Crystal  Symmetry  Case  Theory  Remark  Result
amorphous oxide of Ga and Zn in the atomic ratio 1:2  -  O atom (of a hydroxyl; neighbours Ga at 1.92 Å (which has 4 O), Zn at 2.01 Å (4 O), Zn at 2.28 Å (5 O); H at 1.025 Å; 1.02 Å from the defect) at interstitial H (charge +1; as a hydroxyl; nearest metals Ga at 2.2 Å, Ga at 2.4 Å, Zn at 2.5 Å, Zn at 2.7 Å and Zn at 2.9 Å), 1 eV smearing, energy calibration from the experimental ZnO peak position  r2SCAN with half a core hole  such values missed their lab check; a learned potential made the glass  E_onset (O K-edge, σ = 0.25 Mb) 533.83 eV; spectral centroid Ec of the oxygen K-edge absorption in the range 528 to 548 eV 540.54 eV; 1st peak energy in O K-XANES (of 2 peaks) 539.1 eV; energy of the 2nd of 2 peaks in the O K-edge XANES 541.7 eV
monoclinic HfO₂  #14  Sr_Hf-V_O, charge -1, spin 1/2, on the O site with 3 Hf at a mean 2.08 Å, about C1 symmetry, nucleus: Sr with 6 O at 2.27 to 2.54 Å, part of the defect, 3.74 Å from the atom with the most spin  r2SCAN on HSE06 geometries  -  ⁸⁷Sr QCC (eQV_zz/h) 102 MHz; N↑ − N↓ in the atom's Voronoi cell 0.157 electrons
α-cristobalite SiO₂(101) with a single-silanol surface concentration of 4.9 × 10¹⁴ cm⁻²  -  reaction O-H* + SiH2(NMe2)2 → O-SiH2(NMe2)* + HNMe2 (first ligand exchange), A_cell = 1.63 nm²  HSE06-D3(BJ)//r2SCAN+rVV10 with a ωB97M-V cluster correction  not checked against measurements; other bonds change too  E_rxn (non-interacting reactants to non-interacting products) -0.96 eV; reaction energy from isolated reactants to adsorbed products (before desorption) -1.71 eV; ΔE for desorption of the volatile product 0.75 eV
one N atom replacing one O atom in amorphous Ga-Zn oxide (Ga:Zn atomic ratio 2:1)  -  O site, pre-defect bonds 1.83/1.84 Å to Ga and 2.02 Å to Zn, EF = EC, vs. ½N₂ and ½O₂  DD-PBE0  a learned potential made the glass; not checked against measurements, and a related check on crystals missed; a single hole may be bound too weakly; one site in one model  formation energy of the defect in the 0 charge state 4.59 eV
a shorted capacitor of polar (Pca21) ZrO2 (001) between Mo(110) electrodes  -  8 cation planes thick, bcc Mo strained to fit the film, abrupt single-domain model, polarization counted from cubic fluorite, with 1/2 O added for each outermost cation at its top interface, polarized away from the top interface, at the interface that the polarization points toward  r2SCAN+rVV10  not checked against measurements; the film reconstructed here  interlayer spacing between the last cation layer of the film and the first electrode layer 2.57 Å; buckling of the first electrode layer 0.34 Å; σ_Bader (electrode half next to the interface) 0.37 e/nm²; mean Bader charge q_Bader of the film's outermost O -1.26 e; max. height of film O above the film's terminating cation layer 1.12 Å
initially bare Rh(100), after adsorbing 10.5 Br per nm²  -  reaction 1/2 Br2(g) → Br(surface), 1.15 nm² cell  RPBE//r2SCAN+rVV10  r2SCAN+rVV10 missed its lab check; a rebuilt layer, which a real surface needn't reach; r2SCAN+rVV10's magnetism here may be an artefact  mean energy change of the reaction on going from zero to this coverage -1.02 eV; ΔEr averaged over the coverage interval starting at 7.0 nm⁻² and ending at this coverage -0.17 eV
F atom transfer from adsorbed MoF₆ to the Si-terminated Mo₅Si₃(110) surface, leaving MoF₅*  -  -  harmonic transition-state theory on RPBE//rev-vdW-DF2  the saddle is mainly another motion than the bond's breaking; further bonds break past the saddle  log10(kf/s⁻¹) at 200 °C 6.3; log10(kf/s⁻¹) at 300 °C 7.4; log10(kf/s⁻¹) at 400 °C 8.2; log10 of the backward rate constant in site⁻¹ s⁻¹ at 300 °C and unit coverages 1.4; reactive sticking coefficient at 300 °C (log10) -1.4
N₂O* dissociation to NO* + N* on N(CH₃)₂/Mo(110) with 4.5 N(CH₃)₂ species/nm²  -  slab cell with a surface area of 1.12 nm²  harmonic transition-state theory on optB88-vdW//rev-vdW-DF2  the same calculation in rev-vdW-DF2 missed its lab check on clean surfaces' barriers; the layer rearranges into a higher form than its reference, and a lower one may exist; no saddle, as the path falls straight to the products  log10 of the backward rate constant in site⁻¹ s⁻¹ at 300 °C and unit coverages -8.4
4H-SiC  #186  Pd_C center, 4H, C(h) site, neutral defects at 1×10²⁰ cm⁻³, directionally averaged  PBEsol (partly with r2SCAN force constants) + T-matrix and Boltzmann transport  the same calculation in r2SCAN missed its lab check; from a small supercell, whose images affect the defect strongly  decrease in the lattice contribution to the thermal conductivity at 300 K 71 %; defect contribution to the thermal resistivity at 300 K 5.7 m K/kW
amorphous In-Ga-Zn oxide (In:Ga:Zn = 1:3:6)  -  O atom (bonded to 1 Ga and 2 Zn; 2.69 Å from the defect) at an O vacancy with one H 4.0 Å away (charge -1; as H on metal; the missing O was bonded to 2 Ga and 2 Zn; the metals nearest to the vacant site are Ga at 1.3 Å, Zn at 1.8 Å, Zn at 2.0 Å, Zn at 3.1 Å and Ga at 3.6 Å)  r2SCAN meta-GGA  such values missed their lab check; a learned potential made the glass; metals trap two of the electrons, and in HSE06 such forms are almost never as stable as charge +1; includes a lasting rearrangement of the glass  oxygen-17 quadrupolar coupling C_Q 5.59 MHz; quadrupolar asymmetry parameter ηQ 0.48
amorphous carbon-doped silicon oxide (SiCOH) with a methyl/Si molar ratio of unity (represented by Si₂₂C₂₂O₃₃H₆₆)  -  one Cl2 molecule, lowest-energy solute site in one amorphous cell, centred 2.2 Å from the nearest atom of the solute-free host, minimum solute–host separation r(Cl–O) = 2.58 Å  r2SCAN on r2SCAN+rVV10 geometries  not checked against measurements; the glass is a bond-switching model; for the intact gas, which may also react with the glass  solution energy (relative to the free gas, negative if bound) -0.03 eV
monoclinic ZrO2  P21/c  Pb on Zr's site, net spin 0 μB at charge 0 and 1 μB at charge -1  HISS  one charge is never the lowest (negative U); such barriers missed their lab check, and real ones can be far lower  classical electron capture barrier at charge 0 from the configuration coordinate diagram 0.21 eV; Marcus barrier height for electron trapping at the defect with charge 0 0.18 eV
OH adsorbed on Si-terminated IrSi(011) (axes b < a < c) precovered with 5.1 OH per nm²  -  slab cell with a surface area of 1.57 nm²  rev-vdW-DF2  the layer rearranges into a higher form than its reference, and a lower one may exist  q_ads (Bader) -0.80 e; Δφ on adsorption -0.02 eV; highest-frequency harmonic mode of the adsorbate 3426 1/cm
InGaZnO₄ (amorphous, surface OH: 6.9 nm⁻²)  -  band of the W-F stretch of F bonded to W (one mode per cell) at the reacting site after the step O-WF5* + H2O → O-WF4(OH)* + HF (earlier: WF6 binds at O-H and loses F as HF), 1.2 nm² per periodic cell  r2SCAN+rVV10  one small patch, and a learned potential made the glass; the product may have lower forms  avg. bond length (stretching bonds) 1.911 Å; Cartesian force constant of the bonded pair projected onto the bond axis 17.8 eV/Å²
H loss from cyclo[CH(O)CH₂CH₂CHCHCH₂CH₂CH]* to the surface, giving cyclo[C(O)CH₂CH₂CHCHCH₂CH₂CH]* + H*, on Pt(111)  -  -  optB88-vdW//rev-vdW-DF2  the same calculation in rev-vdW-DF2 missed its lab check; the barrier may be far too high, as the top wasn't joined to the reactant; no saddle, as the path falls straight to the products  barrier along the proposed path, relative to the adsorbed reactant 0.29 eV
wurtzite AlN  -  Be_Al-O_N, minimum-energy configuration at every charge state  HSE06 hybrid DFT  not checked against measurements  relaxation volume in charge state 0 -4.1 Å^3; dE_f/dε for biaxial strain in the (001) plane, tension positive, q = 0 53 meV/%; lowest slope of formation energy vs. tensile strain among defect orientations, uniaxial stress along [100], charge 0 0 meV/%; maximum ∂E_form/∂ε over orientations, uniaxial tension along [100] with lateral relaxation, charge state 0 56 meV/%
otherwise clean (110)-oriented InAs surface  -  reaction CH3* + H* → CH4(g) (recombinative desorption) at two top atoms that face each other across a trough (In-CH3 and As-H), in-plane supercell area 1.57 nm²  transition-state theory on r2SCAN+rVV10  this method missed its lab check on barriers  log10 of the rate coefficient for crossing the barrier, in s⁻¹, at 400 °C 5.6; log10 of the rate coefficient for crossing the barrier, in s⁻¹, at 550 °C 6.8; log10 of the rate coefficient for crossing the barrier, in s⁻¹, at 700 °C 7.6
pristine W(110)  -  Mo atom (in C12H30MoN4; bonded to 4 N, and to W of the surface) of reacted Mo(NtBu)2(NMe2)2 (split into C10H24MoN3 (on W) and C2H6N (on W)), adsorption density 0.67 nm⁻²  RPBE ΔSCF on r2SCAN+rVV10 geometries  its lab check passed, but had no case like this; its calibration, in a metal, may not carry over; other products may be lower; less sure for a transition metal in a compound  Mo 3d5/2 binding energy (referenced to the Fermi level, calibrated to one measured line) 228.36 eV
N_O+H near the a-SiO₂/a-InGaZnO₄ interface (model 2)  -  6.4 Å into the a-InGaZnO₄ from interface 1  HSE06 hybrid DFT  one site in one model; includes a wider rearrangement of the stack; an unsure charge correction; its depth differs with its charge; this method missed its lab check  (+5/0) charge transition level above the a-InGaZnO₄ VBM 1.61 eV
gas-phase dissociative ionization e⁻ + SeCl(NHtBu) → Se(NHtBu) + Cl⁺ + 2 e⁻  -  -  ωB97M-V//ωB97X-D3(BJ)  not checked against measurements  0 K thermochemical limit for the reaction 15.53 eV
C_i near the SiO₂/4H-SiC(112̄0) interface  -  amorphous SiO₂ side of interface 2, depth 2.5 Å, bound to 2 O and 1 Si in the +2 charge state, 2 O and 1 Si in the -2 state  HSE06 hybrid DFT  one site in one model  M_tot (spin) for charge state 0 0.00 Bohr magnetons; d_min of the C atom (bond to O, q = 0) 1.190 Å; IAO atomic charge of C for the defect in charge state 0 0.28 e
wurtzite GaN  P63mc  Pt on Ga's site, charge -1, 2 unpaired electrons, no free-carrier scattering, 1e20 defects/cm³, averaged over directions  PBEsol (partly with r2SCAN force constants) + T-matrix and Boltzmann transport  the same calculation in r2SCAN missed its lab check on dopants that give free carriers; leaves out scattering by the defect's spin or reorientation  lattice thermal conductivity at 300 K with defect scattering from the mass difference only 105 W/(m K)
OsAl  #221  freestanding 0.48-nm-diameter nanowire oriented along the [100] direction, wire stoichiometry Al₂Os₂, 4 atoms in the 1D unit cell  r2SCAN meta-GGA  a lower magnetic state may have been missed  electronic density of states at the Fermi energy, N(EF) 0.642 states/(eV atom)
bixbyite In2O3  Ia-3  vacancy of In next to interstitial F, on the In site with 6 O neighbours at a mean 2.19 Å, net spin 2 μB at charge 0 and 1 μB at charge -1  r2SCAN meta-GGA  the same atoms are lower as another defect; one charge is never the lowest (negative U)  ΔQ (0/-1) 3.72 amu^½ Å; largest atomic displacement between the 0 and -1 charge states 0.48 Å
zinc blende ZnSe  #216  V_Se center, charge 0, atom: Se with 4 Zn at 2.38 to 2.48 Å, 4.0 Å from the defect  r2SCAN ΔSCF  such values missed their lab check, which had only other elements  Se 3d core-level shift relative to the perfect crystal 0.18 eV; initial-state term of ΔEB(Se 3d) (defective minus perfect crystal) 0.18 eV; screening contribution to the Se 3d binding-energy shift with respect to the pristine crystal 0.00 eV
tungsten on the gallium site with added hydrogen near the interface of a-HfO₂ on a-InGaZnO₄  -  1.4 Å into the a-InGaZnO₄ from interface 1  HSE06 hybrid DFT  one site in one model; includes a wider rearrangement of the stack; an unsure charge correction; not checked against measurements  EB, positive when bound, relative to interstitial H 5.8 Å deep in amorphous InGaZnO₄, EF = E_VBM of amorphous InGaZnO₄ -0.10 eV; binding energy (positive if bound) relative to interstitial H 5.8 Å into the amorphous InGaZnO₄, Fermi level at mid-gap of amorphous InGaZnO₄ -0.10 eV; H binding energy relative to interstitial H 5.8 Å into a-InGaZnO₄, positive if bound, EF at the CBM of a-InGaZnO₄ -0.10 eV
silicon (100)-(2×1) surface with one OH group and one hydrogen atom per dimer and the groups lined up on one side of the row  -  band of the Hf-O stretch of O bonded to Hf and Si (mixed with the motion of the slab's own bonds; Si-O stretch of O bonded to Hf and Si; one mode per cell) at the reacting site after the step O-H* + Hf(NEtMe)4 → O-Hf(NEtMe)3* + HNEtMe, 1.2 nm² per periodic cell  r2SCAN+rVV10  the product may have lower forms  harmonic wavenumber 472 1/cm; harmonic freq. (deuterated, H → D) 474 1/cm
amorphous In-Ga-Zn oxide (In:Ga:Zn = 2:1:3)  -  In atom (neighbours O at 2.13, 2.16, 2.19, 2.25 and 2.27 Å; H at 1.92 Å; nearest metal Zn at 3.20 Å; 1.92 Å from the defect) at an O vacancy holding two H (charge +2; as one H on metal and a hydroxyl; the missing O was bonded to 3 In and 1 Zn; nearest metals In at 2.1 Å, In at 2.1 Å, Zn at 2.5 Å, In at 2.6 Å and Zn at 3.2 Å)  HSE06 ΔSCF on r2SCAN geometries  not checked against measurements; a learned potential made the glass; without the cell's charged background, about 0.2 eV higher per unit of positive charge  ΔBE(In 3d) relative to the In mean in the defect-free film 0.37 eV
YAl₃N₄  #8  Nb_Y center, ordered structure, atoms exchanged with the bulk elements  HSE06 hybrid DFT  a hybrid suits this metal reservoir poorly; not checked against measurements  formation energy (EF = Eg/2) -0.13 eV; most stable charge state with the Fermi level at midgap 2 e; E_f(q = +2, EF = E_VBM) -3.86 eV; E_f(q = +1, EF = E_VBM) -1.25 eV; E_f(q = 0, EF = E_VBM) 1.88 eV
amorphous In-Ga-Zn oxide (In:Ga:Zn = 1:3:2)  -  O atom (bonded to 1 In and 2 Ga; 2.78 Å from the defect) at an O vacancy (charge 0; the missing O was bonded to 2 In and 1 Ga; nearest metals In at 1.3 Å, In at 1.8 Å, Ga at 2.9 Å, Zn at 3.3 Å and Zn at 3.5 Å)  r2SCAN meta-GGA  not checked against measurements; a learned potential made the glass; with the core hole its sign may differ  initial-state O 1s core-level binding energy shift relative to the O average in the defect-free film 0.28 eV; initial-state O 1s core-level binding energy shift relative to the same atom in the defect-free structure 0.28 eV
amorphous In-Ga-Zn oxide (In:Ga:Zn = 1:4:1)  -  Ga atom (with a share of the trapped electrons; neighbours O at 1.88, 1.92 and 1.94 Å; nearest metal Ga at 2.56 Å; 1.84 Å from the defect) at an O vacancy holding one H (charge -1; as H on metal; the missing O was bonded to 3 Ga and 1 Zn; nearest metals Ga at 1.5 Å, Ga at 1.8 Å, Zn at 2.2 Å, Ga at 2.4 Å and Zn at 3.4 Å)  LAK ΔSCF on r2SCAN geometries  not checked against measurements; a learned potential made the glass; it may ionize in a larger cell; metals trap two of the electrons, and in HSE06 such forms are almost never as stable as charge +1; without the cell's charged background, about 0.2 eV higher per unit of positive charge  ΔBE(Ga 2p) relative to the Ga mean in the defect-free film -0.90 eV
cation-codoped polar orthorhombic HfO₂ containing La (3.12% of cation sites) and V (3.12% of cation sites)  -  zero stress, one Hf₃₀LaVO₆₄ SQS supercell, best unconstrained minimum-energy path found for switching 32 f.u.  DFT (PBEsol)  not checked against measurements  switching barrier Eb 38.3 meV per formula unit